First-principles data

When Cd3HgTe4 in R3m (at 0.5 GPa) is calculated with HSE12, the calculated band gap is 1.23 eV. In experiments on Cd0.75Hg0.25Te (alloy, F-43m), the optical gap is 1.15 eV (film, electrodeposited as x = 0.72, annealed at 300 C with Hg loss, optical absorption).

When AlAg2Sr2 in Immm, orthorhombic is calculated with rVV10, the calculated band gap is 0.00 eV.

When CuMoHf in P4/nmm, tetragonal is calculated with PBEsol, the calculated band gap is 0.00 eV.

We ran HSE06+D3(BJ) on AsF4 in P1, triclinic (at 1.5 GPa) and found that its calculated band gap is 6.62 eV.